According to B3LYP-D4/C-PCM, TS2 for cleavage of the Zn–Te bond of the ZnTe model cluster Zn(OH)(H2O)2-TeH by HF in water (3 further explicit waters, etchant at 1 mol/L, a path on which the metal first binds the new group; at this point: Zn-Te breaks) (remark: a structure keeps a stray imaginary mode) has a Zn–Te distance to the leaving group of 3.520 Å and an imaginary frequency (absolute value) of 56 cm-1.